Simulation summary

Formula  Symmetry  Method  Result  measured
Si1−xGex (x = 0.28125)/Si1−xSnx (x = 0.125) heterojunction on a (001) Si0.75Ge0.25 substrate  -  HSE06+SOC  conduction band offset of Si0.875Sn0.125 with respect to Si0.71875Ge0.28125 -0.107 eV; valence band offset of Si0.71875Ge0.28125 with respect to Si0.875Sn0.125 -0.189 eV; theoretical energy gap of Si0.71875Ge0.28125 1.016 eV; theoretical energy gap of Si0.875Sn0.125 0.721 eV  -
aluminium nitride  P63mc  HSE06 hybrid DFT  theoretical VBM–CBM gap 5.64 eV  AlN (hexagonal, P63mc): band gap 5.9 eV (293 K)